Simulation summary

Formula; Symmetry; Theory; Result
Hg₂TcF₅; No. 12; r2SCAN+rVV10; "absolute local spin moment on Tc including SOC 1.81 μ_B; net spin magnetisation including spin-orbit coupling 3.23 μB per formula unit"
RaSrEuSbO₆; No. 15; r2SCAN meta-GGA; "absolute local spin moment on Eu including SOC 5.88 μ_B; net spin magnetisation including spin-orbit coupling 5.97 μB per formula unit"
K₂Pu₃Cl₈; No. 12; r2SCAN+rVV10; "absolute local spin moment on Pu including SOC 5.03 μ_B; net spin magnetisation including spin-orbit coupling 17.59 μB per formula unit"
Na2CaNpO4; P2/m; r2SCAN meta-GGA; "absolute local spin moment on Np including SOC 2.43 μ_B; net spin magnetisation including spin-orbit coupling 2.87 μB per formula unit"
CsNpNbO₆; No. 74; r2SCAN meta-GGA; absolute local spin moment on Np including SOC 0.94 μ_B
FePt₉Sn₂; No. 123; r2SCAN meta-GGA; absolute local spin moment on Fe including SOC 3.66 μ_B
KYbW; No. 15; r2SCAN meta-GGA; "absolute local spin moment on Yb including SOC 0.88 μ_B; net spin magnetisation including spin-orbit coupling 0.91 μB per formula unit"
KTl2UTe4; P2/m; r2SCAN+rVV10; "absolute local spin moment on U including SOC 1.89 μ_B; net spin magnetisation including spin-orbit coupling 1.75 μB per formula unit"